Calculated properties

When the reaction benzaldehyde → C7H6O* (in which the surface's Si-N bond parts) on amorphous Si3N4 with 4.3 NH2 and 4.3 NH per nm² (1.16 nm² cell, gas at 10 Pa) is calculated with transition-state theory on ωB97M-V//r2SCAN+rVV10 (remark: r2SCAN+rVV10 missed its lab check on sticking probabilities; its edge-sharing tetrahedra may be unusually reactive; one patch of a glass that a learned potential made; the slab has a lower form), the Arrhenius parameter E_a for the rate constant from the adsorbed state at 250 °C is 1.21 eV, the log10 of the surface reaction rate constant relative to the adsorbed state, k in s⁻¹, T = 250 °C is -0.6, the decadic logarithm of the reverse reaction rate constant, k in s⁻¹, at 250 °C is -3.9 and the lg(r_f / s⁻¹) per site, reverse reaction excluded, T = 250 °C is -6.4.

When the reaction HfCp(NMe2)3 → C11H22HfN3* + H* (by C-H scission; HfCp(NMe2)3 = (cyclopentadienyl)tris(dimethylamido)hafnium) at a full inhibitor layer of aniline (bound by aniline → C6H6N* + ½ H2; 2.0 per nm²), less one molecule per cell, on bare W(110) (1.48 nm² cell, gas at 10 Pa) is calculated with transition-state theory on r2SCAN+rVV10 (remark: not checked against measurements; an unconfirmed saddle; with estimated vibrations), the Arrhenius parameter E_a for the rate constant from the adsorbed state at 250 °C is 0.70 eV, the log10 of the frequency factor for reaction of the adsorbed molecule in s⁻¹ at 250 °C is 13.1, the log10 of the surface reaction rate constant relative to the adsorbed state, k in s⁻¹, T = 250 °C is 6.3, the decadic logarithm of the reverse reaction rate constant, k in s⁻¹, at 250 °C is -10.5 and the base-10 logarithm of the reactive sticking coefficient, 250 °C is 0.0.